compound & case & functional & remark & result \\
\hline
non-crystalline Al2O3 with 7.2 surface OH groups per square nanometer & Mo(CO)6 adsorbed on a full inhibitor layer of ethanethiol (bound by EtSH + OH* → C2H5S* + H2O; 4.5 per nm²), less one molecule per cell,, 1.11 nm² cell & transition-state theory on rev-vdW-DF2//r2SCAN+rVV10 & not checked against measurements; one patch of a glass that a learned potential made; the slab has a lower form; with estimated vibrations & molecular desorption activation energy from the local Arrhenius slope at 250 °C 0.45 eV; 150 °C rate constant for desorption as the intact molecule, as log10(k/s⁻¹) 11.0; 250 °C rate constant for desorption as the intact molecule, as log10(k/s⁻¹) 12.1; 350 °C rate constant for desorption as the intact molecule, as log10(k/s⁻¹) 12.8 \\
bare (110) face of tungsten & MoCl5 adsorbed on a full inhibitor layer of butanoic acid (bound by nPrCOOH → C4H7O* + O* + ½ H2; 4.0 per nm²), less one molecule per cell,, 1.48 nm² cell & transition-state theory on optB88-vdW//r2SCAN+rVV10 & not checked against measurements; with estimated vibrations & molecular desorption activation energy from the local Arrhenius slope at 400 °C 2.76 eV; 250 °C rate constant for desorption as the intact molecule, as log10(k/s⁻¹) -7.9; 400 °C rate constant for desorption as the intact molecule, as log10(k/s⁻¹) -2.0; 550 °C rate constant for desorption as the intact molecule, as log10(k/s⁻¹) 1.8 \\
bare TiN(100) & WCl5 adsorbed, 1.16 nm² cell & transition-state theory on rev-vdW-DF2//r2SCAN+rVV10 & not checked against measurements & molecular desorption activation energy from the local Arrhenius slope at 250 °C 5.06 eV; 150 °C rate constant for desorption as the intact molecule, as log10(k/s⁻¹) -40.9; 250 °C rate constant for desorption as the intact molecule, as log10(k/s⁻¹) -29.3; 350 °C rate constant for desorption as the intact molecule, as log10(k/s⁻¹) -21.5; 450 °C rate constant for desorption as the intact molecule, as log10(k/s⁻¹) -15.9 \\
a-Si3N4 slab terminated by NH2 (4.3 nm⁻²) and NH (4.3 nm⁻²) & bis(ethylcyclopentadienyl)ruthenium adsorbed on a full inhibitor layer of butanoic acid (bound by nPrCOOH + NH2* → C4H7O2* + NH3; 4.3 per nm²), 1.16 nm² cell & transition-state theory on ωB97M-V//r2SCAN+rVV10 & not checked against measurements; one patch of a glass that a learned potential made; the slab has a lower form; with estimated vibrations & molecular desorption activation energy from the local Arrhenius slope at 250 °C 0.87 eV; 150 °C rate constant for desorption as the intact molecule, as log10(k/s⁻¹) 7.8; 250 °C rate constant for desorption as the intact molecule, as log10(k/s⁻¹) 9.9; 350 °C rate constant for desorption as the intact molecule, as log10(k/s⁻¹) 11.2 \\
bare (0001) face of ruthenium & (cyclopentadienyl)tris(dimethylamido)hafnium adsorbed on a full inhibitor layer of benzaldehyde (bound by benzaldehyde → C7H5O* + ½ H2; 2.5 per nm²), less one molecule per cell,, 1.57 nm² cell & transition-state theory on rev-vdW-DF2//r2SCAN+rVV10 & not checked against measurements; with estimated vibrations & molecular desorption activation energy from the local Arrhenius slope at 250 °C 0.87 eV; 150 °C rate constant for desorption as the intact molecule, as log10(k/s⁻¹) 8.7; 250 °C rate constant for desorption as the intact molecule, as log10(k/s⁻¹) 10.7; 350 °C rate constant for desorption as the intact molecule, as log10(k/s⁻¹) 12.1 \\
hydroxylated m-ZrO2(-111), bridging OH coverage 4.5 nm⁻² & pyridine adsorbed, 1.33 nm² cell & transition-state theory on optB88-vdW//r2SCAN+rVV10 & not checked against measurements; includes a rearrangement of the surface & molecular desorption activation energy from the local Arrhenius slope at 250 °C 1.12 eV; 150 °C rate constant for desorption as the intact molecule, as log10(k/s⁻¹) 3.6; 250 °C rate constant for desorption as the intact molecule, as log10(k/s⁻¹) 6.2; 350 °C rate constant for desorption as the intact molecule, as log10(k/s⁻¹) 7.9; 450 °C rate constant for desorption as the intact molecule, as log10(k/s⁻¹) 9.1 \\
Co(0001) with 1 ML of H in fcc hollow sites & aniline adsorbed, 0.84 nm² cell & transition-state theory on r2SCAN+rVV10 & not checked against measurements & molecular desorption activation energy from the local Arrhenius slope at 250 °C 0.61 eV; log10 of the attempt frequency for molecular desorption in s⁻¹ at 250 °C 16.6; 150 °C rate constant for desorption as the intact molecule, as log10(k/s⁻¹) 9.3; 250 °C rate constant for desorption as the intact molecule, as log10(k/s⁻¹) 10.8; 350 °C rate constant for desorption as the intact molecule, as log10(k/s⁻¹) 11.7; 450 °C rate constant for desorption as the intact molecule, as log10(k/s⁻¹) 12.3 \\
OH-covered Cu2O(100) (5.6 bridging OH per nm²), a model for native Cu oxide & pentakis(dimethylamido)tantalum adsorbed, 1.43 nm² cell & transition-state theory on rev-vdW-DF2//r2SCAN+rVV10 & not checked against measurements & molecular desorption activation energy from the local Arrhenius slope at 250 °C 0.77 eV; 150 °C rate constant for desorption as the intact molecule, as log10(k/s⁻¹) 9.7; 250 °C rate constant for desorption as the intact molecule, as log10(k/s⁻¹) 11.5; 350 °C rate constant for desorption as the intact molecule, as log10(k/s⁻¹) 12.6 \\
non-crystalline SiO2 with 4.1 surface OH groups per square nanometer & RuO4 adsorbed on a full inhibitor layer of acetic acid (bound by AcOH + OH* → C2H3O2* + H2O; 3.4 per nm²), 1.45 nm² cell & transition-state theory on optB88-vdW//r2SCAN+rVV10 & not checked against measurements; one patch of a glass that a learned potential made; the slab has a lower form; with estimated vibrations & molecular desorption activation energy from the local Arrhenius slope at 250 °C 0.51 eV; 150 °C rate constant for desorption as the intact molecule, as log10(k/s⁻¹) 9.2; 250 °C rate constant for desorption as the intact molecule, as log10(k/s⁻¹) 10.4; 350 °C rate constant for desorption as the intact molecule, as log10(k/s⁻¹) 11.2 \\
non-crystalline HfO2 with 6.7 surface OH groups per square nanometer & N,N-dimethylaniline adsorbed, 1.19 nm² cell & transition-state theory on HSE06-D3(BJ)//r2SCAN+rVV10 & not checked against measurements; one patch of a glass that a learned potential made & molecular desorption activation energy from the local Arrhenius slope at 250 °C 1.21 eV; 150 °C rate constant for desorption as the intact molecule, as log10(k/s⁻¹) 4.3; 250 °C rate constant for desorption as the intact molecule, as log10(k/s⁻¹) 7.0; 350 °C rate constant for desorption as the intact molecule, as log10(k/s⁻¹) 8.9; 450 °C rate constant for desorption as the intact molecule, as log10(k/s⁻¹) 10.2 \\
bare (110) face of molybdenum & dicarbonyl(cyclopentadienyl)(ethyl)ruthenium adsorbed, 1.12 nm² cell & transition-state theory on rev-vdW-DF2//r2SCAN+rVV10 & this method missed its lab check on desorption & molecular desorption activation energy from the local Arrhenius slope at 250 °C 3.91 eV; 150 °C rate constant for desorption as the intact molecule, as log10(k/s⁻¹) -25.9; 250 °C rate constant for desorption as the intact molecule, as log10(k/s⁻¹) -17.0; 350 °C rate constant for desorption as the intact molecule, as log10(k/s⁻¹) -11.0; 450 °C rate constant for desorption as the intact molecule, as log10(k/s⁻¹) -6.7 \\
amorphous MoO3 with 4.1 OH/nm² (model of the native oxide on Mo) & HfI4 adsorbed, 1.46 nm² cell & transition-state theory on optB88-vdW//r2SCAN+rVV10 & not checked against measurements; includes a rearrangement of the surface; one patch of a glass that a learned potential made & molecular desorption activation energy from the local Arrhenius slope at 250 °C 1.42 eV; 150 °C rate constant for desorption as the intact molecule, as log10(k/s⁻¹) 1.2; 250 °C rate constant for desorption as the intact molecule, as log10(k/s⁻¹) 4.5; 350 °C rate constant for desorption as the intact molecule, as log10(k/s⁻¹) 6.7; 450 °C rate constant for desorption as the intact molecule, as log10(k/s⁻¹) 8.2 \\